DFT results

At the DFT-PBEsol level, a free-standing 2D crystal of BiSnSbTe$_{4}$ (+3% uniaxial strain in its plane, at right angles to a shortest lattice vector) shows an effective mass of electrons of 0.11 m_e.

At the DFT (LDA) level, TiO$_{2}$ (#152) (-0.75% uniaxial strain along [0001]) shows a calculated minimum direct energy gap of 3.271 eV. When unstrained TiO2 (anatase, I41/amd) is measured, the smallest direct gap is 3.5 eV.

According to DFT-PBE, Al$_{4}$CuPtIr$_{2}$ (#6) has a V/N of 14.4 Å^3/atom.

According to DFT (r2SCAN), Hf3GeO8 (Cmmm) (at 3 GPa) (remark: doubtful) has an orientationally averaged effective hole mass (harmonic average) of 0.861 m_e.

According to DFT (LDA), ordered Cd$_{0.5}$Hg$_{0.5}$S$_{0.5}$Se$_{0.5}$ (#156) (+2% biaxial strain in the (0001) plane, other dimensions held) has a softest optical mode frequency at q = 0 (negative if unstable) of 31.63 cm-1.

At the GLLB-SC level, ordered Sn$_{0.5}$Ge$_{0.5}$O$_{2}$ (#65) (-2% biaxial strain in the (001) plane) shows a calculated energy gap of 2.67 eV.

According to DFT-PBE, ordered AlP$_{0.5}$As$_{0.5}$ (#160) (at 1 GPa) has a softest optical mode frequency at q = 0 (negative if unstable) of 88.50 cm-1.

At the MACE-MPA-0 (machine-learned potential) level, NiAl2 (Cmcm) shows an E$_{f}$ of -0.36 eV/atom.

According to DFT-PBEsol, corundum-type Cr$_{2}$O$_{3}$ (-0.5% biaxial strain in the (0001) plane) has an a-axis lattice constant of 4.830 Å, a cell length c of 13.82 Å, a density of 5.424 g/cm3, an average nearest-neighbor distance ⟨d$_{NN}$⟩ of 1.938 Å, a minimum first-shell distance around O of 1.938 Å and a longest O bond length in the first coordination shell of 1.999 Å. Experiment gives unstrained Cr2O3 (R-3c) a density of 5.2 g/cm³ (theoretical full density). Experiment gives unstrained Cr2O3 (eskolaite, α-Al2O3 type, R-3c) a = 4.954, c = 13.584 Å (299 K, X-ray diffraction).

According to DFT-PBE, Ni$_{2}$CoMn (#47) (-4.5% uniaxial strain along [001]) has a net spin moment of 0.00 μB per atom.

According to PBE+D3(BJ), PtSnS$_{4}$ (#156) (-0.8% biaxial strain in the (0001) plane) has a calculated energy gap of 0.77 eV.

At the DFT (LDA) level, TiGe (#194) shows a V/N of 20.4 Å^3/atom.

At the HSE06@PBE level, Zr2GeSiO8 (I-4) (-1.5% biaxial strain in the (110) plane) shows a calculated minimum direct energy gap of 6.197 eV.

According to r2SCAN+D4, Ga3Al2P5 (R3m) has an effective mass of electrons of 0.36 m_e.

At the WC level, Ti$_{2}$TaZrSi$_{4}$ (#47) shows a density of states within about 0.2 eV of the Fermi energy of 0.529 states/eV per atom.

At the PBE0@PBE level, α-rhombohedral B (+3% uniaxial strain along [1-100], other dimensions held) shows a calculated energy gap of 2.73 eV. In the lab, B (β-rhombohedral, R-3m) shows a band gap of 1.56 eV (from band scheme based on experiment).

According to PBE+D3(BJ), VZrHfTe$_{6}$ (#156) (+4.5% uniaxial strain along [1-100]) (remark: doubtful) has an E$_{strain}$ of 9.385 meV atom⁻¹.

According to DFT-PBEsol, LaKAsCl (#160) (remark: doubtful) has an orientationally averaged effective hole mass (harmonic average) of 2.718 m_e.

At the DFT-PBE level, LiHV2O6 (R3) shows an orientationally averaged effective hole mass (harmonic average) of 2.475 m_e.

According to DFT-PBE, NbTaO$_{5}$ (#63) (at 4 GPa) has a calculated energy gap of 1.61 eV.

According to vdW-DF-cx, CoCr$_{2}$MnGe$_{2}$ (#156) (remark: not the ground state) has a net spin moment of 0.70 μB per atom.

At the GW (G₀W₀@PBE) level, GeZrO$_{4}$ (#115) shows a calculated energy gap of 2.01 eV.

At the DFT (LDA) level, MoVC$_{2}$ (#123) (on the lattice of VNbC2) shows a density of states within about 0.2 eV of the Fermi energy of 0.574 states/eV per atom and an average band velocity magnitude at E$_{F}$ of 5.342 10⁵ m/s.

At the PET-OMat-S (machine-learned potential) level, ordered HgS$_{0.4}$Se$_{0.6}$ (#119) shows a V/N of 29.3 Å^3/atom.